At the transition-state theory on rev-vdW-DF2//r2SCAN+rVV10 (no better than guessing on published processes) level, the initial uptake of HfCl4 after the inhibitor acetylacetone (enol) (100 Pa; a layer with a one-molecule gap in each cell wherever it stays) on pristine Cu(111) against hydroxylated m-ZrO2(-111) carrying 4.5 μ-OH per nm² (precursor pressure of 10 Pa) (remark: this method missed its lab check on sticking probabilities; first steps on ideal surfaces, not a film's selectivity; the limits are for a further step that takes 1 s or no time; this approach missed its lab check on selectivity; uptake on Cu(111) may be too high; uptake on ZrO2 may be too high) shows a lower limit of log10 of the uptake rate on Cu(111) over that on ZrO2 (150 °C) of -8.8, a lower limit of log10 of the uptake rate on Cu(111) over that on ZrO2 (250 °C) of -10.2, a lower limit of log10 of the uptake rate on Cu(111) over that on ZrO2 (350 °C) of -11.1, a upper limit of log10 of the uptake rate on Cu(111) over that on ZrO2 (150 °C) of 0.0, a upper limit of log10 of the uptake rate on Cu(111) over that on ZrO2 (250 °C) of 0.0 and a upper limit of log10 of the uptake rate on Cu(111) over that on ZrO2 (350 °C) of -0.1.